At the HSE06 hybrid DFT level, Zn on Ga's site next to interstitial H in InGaZnO4 in P2/m (Ga and Zn ordered in rows, charge +1, spin 1/2, about C1 symmetry, nucleus: H with 1 O at 0.97 Å, part of the defect, 3.55 Å from the atom with the most spin) shows a ¹H isotropic hyperfine coupling constant of -0.02 MHz, an electron–nuclear dipolar coupling A_dip of ¹H (A∥ = A_iso + 2A_dip) of 1.32 MHz and a net spin within the atom's Voronoi cell of 0.000 electrons.

At the B2GP-PLYP-D3(BJ)//ωB97X-D3(BJ) level, gaseous MnCpF (name: (cyclopentadienyl)fluoromanganese) (remark: not checked against measurements; spin-contaminated; an electronic state is unsure) shows a vertical electron affinity (VEA) of -0.02 eV.

According to rev-vdW-DF2, Hacac* on Rh(111) (Hacac: acetylacetone (enol)) (remark: this method missed its lab check) has an energy of adsorption (negative = exothermic) of -1.58 eV and an E_f [CH4(g)/H2O(g)/H2(g) reference] of 3.72 eV.

At the PBE0-D3(BJ) level, the gas-phase reaction SiH3(NMe2) + H2O → SiH2(NMe2)(OH) + H2 (remark: not checked against measurements; the barrier from the reactants' complex may be much higher) shows an enthalpy of activation at 298 K (one step, relative to separated reactants) of 115.8 kJ mol⁻¹ and a S(TS) − ΣS(separated reactants) at 298 K and 1 bar, one step of -157 J/(mol K).

According to scalar-relativistic r2SCAN, the isolated neutral S–S diatomic system (lowest electronic state found, classical scattering by the repulsive part of the potential, S striking S at rest, by laboratory energy) (remark: not checked against measurements) has a Sn at 200 eV of 318 eV Å², a Sn at 600 eV of 528 eV Å², a Sn at 2000 eV of 773 eV Å² and a Sn at 6000 eV of 982 eV Å².

At the RPBE//rev-vdW-DF2 level, the reaction Ni(tmeda)Cl2* + H* → Ni(tmeda)Cl* + HCl* on Ni-terminated δ-Ni2Si(100) (axes b < a < c) (tmeda: tetramethylethylenediamine) (remark: only an estimate, as no saddle converged) shows an activation energy relative to the separately adsorbed reactants of 1.24 eV.

At the r2SCAN-D4//ωB97X-D3(BJ) level, the gas-phase ion-pair formation e⁻ + C5F10O → i-C3F7⁻ + CF3CO⁺ + e⁻ (parent molecule: perfluoro(3-methyl-2-butanone)) (remark: not checked against measurements) shows a thermochemical reaction threshold ΔE(0 K) of 9.41 eV.

According to harmonic transition-state theory on RPBE//rev-vdW-DF2, the surface reaction MoCl2_ads → MoCl_ads + Cl_ads on Mo(110) with 6.2 × 10¹⁴ cm⁻² of preadsorbed I (supercell area of 1.12 nm²) has a decadic logarithm of the forward rate coefficient in s⁻¹ at 200 °C of 8.0, a decadic logarithm of the forward rate coefficient in s⁻¹ at 300 °C of 8.8, a decadic logarithm of the forward rate coefficient in s⁻¹ at 400 °C of 9.3 and a common logarithm of the rate constant of the back reaction in s⁻¹ per site, at 300 °C and unit coverages of 5.1.